We ran r²SCAN+rVV10 on interstitial Se inside the layer in free-standing monolayer WSe2 (2H) under 2% biaxial compression (remark: the same atoms are lower as another defect; not checked against measurements) and found that its binding energy of the free neutral atom to the sheet (positive if bound) is -4.60 eV.
We ran hybrid DFT (HSE06) on Mo_i within the layer of freestanding monolayer MoS2 (2H phase) under a biaxial compressive strain of 2% (remark: the same atoms are lower as another defect; not checked against measurements) and found that its binding energy of the free neutral atom to the sheet (positive if bound) is 0.10 eV.